Compound, Symmetry, Theory, Result
Cu2ZnSnTe3Se, Cm, DFT-HSE06, calculated least direct gap 0.54 eV
AgMgGaTe₃, P4̄, HSEsol, calculated least direct gap 1.46 eV; calculated band gap with spin-orbit coupling 1.25 eV; density 5.26 g/cm³; energy above competing phases 19 meV/atom